Calculated properties

Within HISS, the self-trapped-hole peroxide state (q = +2) in amorphous InGaZnO4 quenched at 270 K/ps (on atoms within a few Å of an O site at the top of the valence band, originally bonded to Ga at 1.82 Å, Zn at 1.86 Å, In at 2.24 Å, Fermi level at the conduction band minimum, against the perfect film) (remark: a learned potential made the glass; not checked against measurements, and a related check on crystals missed; one site in one model) is found to have a defect formation energy, q = +2 of 4.64 eV.